Calculated properties

Task: estimate the PBEsol on HSE06 geometries result for a vacancy on the Ga sublattice adjacent to a Be atom occupying a Ga lattice site (V_Ga–Be_Ga) in wurtzite GaN (-2 charge state, S = 1, near-C1 symmetry).
Answer: net spin on all the Be atoms 0.00 electrons, net spin on all the Ga atoms 0.02 electrons and net spin on all the N atoms 1.99 electrons

Q: What does HSE give for a Be-vacancy complex (V_C–Be_C) in diamond (C) (q = -2, S = 1, approx. C3v)?
A: The net spin on all the Be atoms is -0.02 electrons and the net spin on all the C atoms is 2.02 electrons.